Compound, Space group, System, Method, Remark, Result
clean InAs(110), -, "reaction GaCl3(g) → GaCl2* + Cl* (dissociative adsorption; GaCl2 goes to the As atom and Cl to the In atom) at two bonded surface atoms (bare In and bare As), 1.57 nm² cell", rev-vdW-DF2//r2SCAN+rVV10, r2SCAN+rVV10 missed its lab check on barriers, "energy barrier measured from the adsorbed state 0.76 eV; saddle-point energy relative to the separated reactants -1.27 eV; Ea,rev 0.31 eV"
exchange reaction W(CH3)6(g) + BH3(g) → WH(CH3)5(g) + BH2CH3(g), -, -, ωB97X-D3(BJ) (ωB97X-V for some structures), -, S(TS) − S(separated reactants) at 298 K and 1 bar on the singlet spin surface -145.0 J/(mol K); ZPE contribution to ΔH‡ relative to the separated reactants on the singlet surface 7.8 kJ/mol
MgF2(110) surface, -, "reaction Mg* + F* + Hacnac(g) → Mg(acnac)* + HF(g) (acnac = 4-iminopent-2-en-2-olate) at a top Mg atom (originally bonded to 5 F), 1.58 nm² cell", ωB97M-V//r2SCAN+rVV10, not checked against measurements, reaction energy of the ligand's uptake -0.22 eV
solid Cr(C10H15N)(CO)3 (C10H15N has SMILES CC(c1ccccc1)N(C)C), -, "molecular crystal, space group P212121, 4 formula units per primitive cell", r2SCAN+rVV10//rev-vdW-DF2, the same calculation in rev-vdW-DF2 missed its lab check on differences between like compounds; melting and decomposition are ignored, decadic logarithm of the saturation pressure p_sat in Pa at 25 °C -3.7; decadic logarithm of the saturation pressure p_sat in Pa at 75 °C -0.8; decadic logarithm of the saturation pressure p_sat in Pa at 125 °C 1.4; decadic logarithm of the saturation pressure p_sat in Pa at 175 °C 3.1; T_subl at p_sat = 1 Torr 418 K
short-circuited Pt(001)/BaTiO3(001)/Pt(001) capacitor with a tetragonal P4mm film, -, "17 cation planes thick, ending in TiO2, fcc Pt strained to fit the film, abrupt single-domain model, with Sn in place of all the outermost cations at its top interface, polarized toward the top interface, planes counted from the interface that the polarization points away from", r2SCAN+rVV10, not checked against measurements, polar cation–anion off-centring along the film normal in cation layer 1 0.08 Å; polar cation–anion off-centring along the film normal in cation layer 2 0.18 Å; polar cation–anion off-centring along the film normal in cation layer 3 0.18 Å; polar cation–anion off-centring along the film normal in cation layer 4 0.18 Å; polar cation–anion off-centring along the film normal in cation layer 5 0.18 Å; polar cation–anion off-centring along the film normal in cation layer 6 0.18 Å
aqueous [Pt(C2H8N2)(OH)4], -, "octahedral, singlet, ligand bound by 2 amine N; ligand, in any protonation state: ethylenediamine", B3LYP-D4/C-PCM with 12 explicit outer waters, -, mean platinum–amine nitrogen bond length 2.071 Å; mean platinum–oxygen distance for coordinated OH⁻ 2.026 Å; number of H-bonds donated to outer-shell waters 7; number of hydrogen bonds accepted from outer-sphere water molecules 8
bare Ag(111) substrate, -, "ordered monolayer of the alcohol C12H26O (R-OH → RO* + ½ H2, R = dodecyl), 5.56 molecules per nm², 2 per cell", BEEF-vdW on rev-vdW-DF2 geometries, not checked against measurements, reaction energy per molecule relative to the uncoated surface and gas-phase molecules (negative = favorable) 0.03 eV; Φ_bare 4.65 eV
amorphous Ga-Zn-O with Ga:Zn = 1:2, -, "O atom (bonded to 1 Ga and 3 Zn; 2.86 Å from the defect) at an O vacancy holding two H (charge +2; as one H on metal and a hydroxyl; the missing O was bonded to 1 Ga and 3 Zn; nearest metals Ga at 1.7 Å, Zn at 2.1 Å, Zn at 2.3 Å, Zn at 2.9 Å and Ga at 3.4 Å)", HSE06 on r2SCAN geometries, such values missed their lab check; a learned potential made the glass, nuclear quadrupole coupling constant C_Q of ¹⁷O 3.47 MHz
wurtzite GaN co-doped with Be (4.17% of cation sites) and Ge (4.17% of cation sites), -, "stress-free, one quasi-random Ga44Be2Ge2N48 cell", r2SCAN+rVV10, not checked against measurements, lattice parameter a 3.161 Å; c 5.148 Å
splitting of surface-bound CH3OH into surface-bound CH2OH and H on the ruthenium (10-15) surface already carrying 1.8 ethylcyclopentadienyl ligands per square nanometer, -, 1.69 nm² cell, r2SCAN+rVV10//rev-vdW-DF2, the same calculation in rev-vdW-DF2 missed its lab check on clean surfaces' barriers; the clean surface's cell may differ in width, "transition-state energy relative to that on the clean surface, both referenced to the gas phase 0.49 eV"
clean (0001) surface of titanium, -, "etch step CH3Cl(g) → CH3 (on 3 Ti) + Cl (on 3 Ti) (CH3Cl breaking its C-Cl bond), 1.19 nm² cell", r2SCAN+rVV10, not checked against measurements; r2SCAN+rVV10's magnetism here may be an artefact; the saddle may be that of another motion, energy barrier from the adsorbed state 0.03 eV; transition-state energy vs. reactants at infinite separation -0.50 eV; reverse reaction barrier 3.91 eV
"free-standing TiO2(110) (α-PbO2-type parent phase, Pbcn, No. 60, thickness of 4 cation layers)", -, "indexed on a 4.5 × 5.5 × 4.9 Å cell, with 2 HF taken up on each face per 35 Å² cell", r2SCAN on r2SCAN+rVV10 geometries, not checked against measurements; sensitive to the arrangement of H, absolute electrostatic potential energy difference between the vacuum regions on either side of the slab 0.00 eV
bulk solid phase of ZnCl2, Pna21, etch reaction ZnCl2(s) + PEt3(g) → ZnCl2(PEt3)(g), HSE06-D3(BJ)//r2SCAN+rVV10, only r2SCAN+rVV10 has a lab check's verdict, overall reaction energy per atom removed 0.34 eV
hydroxylated m-ZrO2(-111) at a bridging OH coverage of 4.5 nm⁻², -, "surface Zr atom (bonded to 6 O; 1.9 Å below the adsorbate-free surface's top heavy atom) beside the adsorbed product of the step O-H* + (O)2Zr(NMe2)2* → (O)3Zr(NMe2)* + HNMe2 (earlier: Zr(NMe2)4 binds at O-H and loses NMe2 as HNMe2, then the grafted group loses NMe2 as HNMe2 to another O-H), coverage 0.75 per nm²", r2SCAN+rVV10, the product may have lower forms, minimum Zr–O bond length 2.05 Å; max. Zr-O bond distance 2.19 Å
the reaction iPr-dad* → CH3CH(CH3)NCHCNCH(CH3)CH3* + H* on Co/Si-terminated CoSi2(110), -, "iPr-dad: 1,4-diisopropyl-1,4-diazabutadiene", r2SCAN+rVV10//rev-vdW-DF2, the same calculation in rev-vdW-DF2 missed its lab check, "activation energy (Ea) relative to the adsorbed reactant state 0.60 eV; apparent activation barrier, referenced to the gas-phase reactant -2.52 eV"
(100) silicon with a 2×1 dimer reconstruction and every dimer atom singly Cl-terminated, -, "etch step (*Si)2(*SiCl)CCl → the surface without it + CCl2(g) (CCl2 leaving, with its neighbour's Cl; C in place of the reacting Si atom), 1.18 nm² cell", r2SCAN+rVV10, "its k-points omit Γ, so the gap may be too wide; the saddle covers only part of the step", calculated transition-state bandgap of the thin slab with surface states 0.13 eV
gaseous 4-CF3C6H4NH2, -, name: 4-(trifluoromethyl)aniline, binary-encounter-Bethe (BEB) theory on G0W0 levels//ωB97X-D3(BJ), this method missed its lab check, maximum total electron-impact ionization cross section 20.4 Å²
amorphous In-Zn oxide (In:Zn = 2:1), -, "O atom (bonded to 2 In and 1 Zn; to 2 In and 2 Zn without the defect; 2.88 Å from the defect) at an O vacancy (charge +2; the missing O was bonded to 3 In; nearest metals In at 2.0 Å, In at 2.3 Å, Zn at 3.3 Å, In at 3.3 Å and In at 3.6 Å)", HSE06 on r2SCAN geometries, such values missed their lab check; a learned potential made the glass; the structure isn't a minimum in HSE06; includes a lasting rearrangement of the glass, nuclear quadrupole coupling constant C_Q of ¹⁷O 5.02 MHz
"reactant-side complex (gas-phase ligand exchange, ZnCl2 + SiH2I2 → ZnClI + SiH2ClI)", -, singlet, ωB97X-D3(BJ), -, zinc–chlorine distance for the bond that the reaction cleaves 2.14 Å; MBO(Zn–Cl) for the bond broken during the reaction 1.00; silicon–iodine distance for the bond that the reaction cleaves 2.42 Å; MBO(Si–I) for the bond broken during the reaction 1.12; Zn-I internuclear distance for the bond formed in going from reactants to products 2.95 Å; Zn-I Mayer bond order (bond formed by the reaction) 0.24
pre-reactive complex for the protonolysis reaction Nb(CH3)3Cl2 + HCOOH → Nb(HCOO)(CH3)2Cl2 + CH4 in the gas phase, -, singlet, PBE0-D3(BJ)//ωB97X-D3(BJ), not checked against measurements, enthalpy relative to the separated reactants at 298 K -29.4 kJ/mol
zinc-blende GeSi, -, "W on the Si site (W_Si), ordered model, neutral, 2 unpaired electrons", r2SCAN + T-matrix, "not checked against measurements; leaves out scattering by the defect's spin or reorientation; the real, disordered material conducts heat much less well", lowest phonon scattering resonance frequency (sharp or broad) from phase-shift analysis 2.0 THz
amorphous In-Zn oxide (In:Zn = 1:3), -, "Zn atom (bonded to 4 O; 3.45 Å from the defect) at interstitial H (charge -1; as a hydroxyl; nearest metals Zn at 2.3 Å, Zn at 2.4 Å, Zn at 2.5 Å, Zn at 2.5 Å and Zn at 2.5 Å)", HSE06 on r2SCAN geometries, "such values missed their lab check; a learned potential made the glass; it may ionize in a larger cell; metals trap two of the electrons, and in HSE06 such forms are almost never as stable as charge +1", nuclear quadrupole coupling constant C_Q of ⁶⁷Zn 17.8 MHz
S diffusion in fcc Ir along the Σ3 (111) symmetric tilt grain boundary with tilt axis [1-10], -, -, PBEsol, the same calculation in r2SCAN missed its lab check, migration energy of the substitutional sulfur–iridium vacancy complex along [1-10] 2.41 eV; migration energy of the substitutional sulfur–iridium vacancy complex along [11-2] 2.41 eV
HfO2 (polar orthorhombic Pca2₁) doped with Gd on 6.25% of the cation sublattice and charge-balanced by vacancies on 1.56% of O sites, -, "(001) film at +2% biaxial strain, one quasi-random Hf30Gd2O63 cell, uniform polarization reversal with oxygen crossing the cation planes, through Pbcm", r2SCAN+rVV10, 4f levels left out, average volume per cation in the transition-state structure 33.46 Å3; calculated energy gap (at the transition state) 3.59 eV
clean β-Ga2O3(010) surface, -, "Cl atom (bonded to Hf, and to Ga of the surface) of intact adsorbed HfCl4, coverage 0.73 per nm²", r2SCAN ΔSCF on r2SCAN+rVV10 geometries, "not checked against measurements; the surface is metastable, as it has a lower form; at best metastable, as a reacted form is lower; a bond of the surface opens", "Cl 2p3/2 binding energy minus that of Cl bonded to Hf in gaseous HfCl4 -0.84 eV; Cl 2p3/2 binding-energy shift excluding final-state relaxation, relative to Cl bound to Hf in gaseous HfCl4 0.40 eV; Cl 2p3/2 core-level shift minus its initial-state part, relative to Cl bonded to Hf in gas-phase HfCl4 -1.24 eV"
second transition state in the aqueous oxidation of the Ge-Ge bond of GeH2(OH)-GeH3 (a cluster model of germanium) by H2SO5, -, "3 further explicit waters, etchant at 1 mol/L, its parts already together, multistep oxidation; at this point: H transfer", ωB97M-V/SMD//B3LYP-D4, -, WBI of the Ge–Ge bond to the leaving group 0.97; net atomic charge of the germanium centre from intrinsic atomic orbitals 0.65 e; intrinsic atomic orbital (IAO) charge of the departing germanium 0.29 e
CuAl2, I4/mcm, "Pt migration by the vacancy mechanism, starting from Pt on Al's site and a vacancy of Al, whose lowest pair has Pt moved to Cu's site, rich limits set by the pure elements or spontaneous vacancies, ignoring other compounds", RPBE on r2SCAN geometries, the same calculation in r2SCAN missed its lab check; diffusion in real samples may be far faster, "Ea for diffusion, equilibrium cv, Cu-rich 1.54 eV; Ea for diffusion, equilibrium cv, Al-rich 1.77 eV"
wurtzite ZnS with 16.7% Cd on the cation sublattice, -, "stress-free, one quasi-random Zn40Cd8S48 cell", PBEsol, not checked against measurements, longitudinal sound velocity v33^D 5.62 km s⁻¹
HfO2 (polar orthorhombic Pca2₁) doped with Pr on 6.25% of the cation sublattice and charge-balanced by vacancies on 1.56% of O sites, -, "stress-free, one quasi-random Hf30Pr2O63 cell, uniform polarization reversal with oxygen crossing the cation planes, through Pbcm", LDA, not checked against measurements, polarization switching barrier 151.3 meV per formula unit; E_reversed − E_initial (dopants fixed in place) 4.5 meV per formula unit; Ps along c (ΔP/2) 66.2 μC cm⁻²
"aqueous reaction Si(NH2)3-NHSi(OH)3 + HF + H3O⁺ (Si–N cleavage, silicon nitride cluster model)", -, "3 further explicit waters, etchant at 1 mol/L, its parts already together, associative path", ωB97M-V/C-PCM//B3LYP-D4, "this method missed its lab check; the change with temperature is unreliable; probably overstates the barrier, as another protonated group would leave first; ωB97M-V's Si-N barriers are far below those from measured etch rates", log10 of the pseudo-first-order Eyring rate constant per bond in s⁻¹ at 80 °C and 1 mol/L preassociated etchant 2.6
fluorinated wurtzite-phase ZnO(10-10) carrying 11.9 F/nm², -, "surface Zn atom (bonded to 3 F and O, and to Cl of the adsorbate; 1.3 Å below the adsorbate-free surface's top heavy atom) beside reacted AlMe2Cl (split into C2H6Al (on F, O and Zn) and Cl (on Zn)), coverage 0.75 per nm²", HSE06 ΔSCF on r2SCAN+rVV10 geometries, "its lab check passed, but had no case like this; the surface is metastable, as it has a lower form; its calibration, in a metal, may not carry over; other products may be lower", "Zn 2p3/2 core ionization energy (relative to the vacuum level of the surface with no adsorbate, calibrated using one experimental peak) 1028.68 eV"
SiH3N(CH3)2* → SiH2N(CH3)2* + H* step on Si-terminated NiSi2(111) at a CH2CHCH2 precoverage of 5.2 nm⁻², -, 1.15 nm² cell, harmonic transition-state theory on optB88-vdW//rev-vdW-DF2, "the same calculation in rev-vdW-DF2 missed its lab check on clean surfaces' barriers; the layer has a lower arrangement that the search missed; the surface itself rearranges; the search may have missed a lower arrangement of the layer; the barrier may be too low, as DFT didn't follow the whole path; may be too fast, as any rise to the separated fragments isn't counted", "log10(reaction probability per collision from the gas) at 300 °C, site blocking by the layer ignored -16.7"